First-principles data

RPBE on r2SCAN geometries gives Mg diffusion by exchange with a vacancy in ZrC (space group Fm-3m) (substitutional on the Zr site, paired with V_Zr) (remark: the same calculation in r2SCAN missed its lab check; a lower path may be missing) a diffusion activation energy at constant vacancy concentration of 3.52 eV.

r2SCAN+rVV10 gives Er-substituted polar orthorhombic Hf0.5Zr0.5O2 with Er on 6.25% of cation sites and 1.56% of the O sites vacant to compensate it (on a (001) polar-phase template at -2% epitaxial strain, in its own energetically favored orientation, one Hf15Zr15Er2O63 quasirandom configuration) an effective CN of O of 3.4 and an average bond length of O of 2.137 angstrom.

r2SCAN meta-GGA predicts that dissolved Pt in AuAl2 (space group Fm-3m) (rich limits set by the pure elements or spontaneous vacancies, ignoring other compounds) (remark: this method missed its lab check; this route is in doubt) has an equilibrium activation energy for diffusion by the Al vacancy mechanism, relative to its most stable site (Au-rich limit) of 3.29 eV and an Al-rich equilibrium activation enthalpy of diffusion via V_Al, with its most stable site as the zero of energy of 6.19 eV.

HSE06 hybrid DFT predicts that Al on Si's site next to N on O's site in alpha-quartz SiO2 (space group P3221) (in its lowest form at each charge) (remark: the supercell may bias an open shell's anisotropy; depends on the cell's size; not checked against measurements) has a gradient of formation energy against tensile biaxial strain, (001) plane, charge +1, p-type limit (EF at VBM) of -26 meV/%, a dE_f/dε for uniaxial stress ∥ [100] (ε > 0 in tension, q = +1, EF = E_VBM, min. over orientations) of -100 meV/% and a strain coefficient of the formation energy (tension positive) for uniaxial loading along [100] with free lateral relaxation, most positive over orientations, charge +1, Fermi level at EV of 80 meV/%.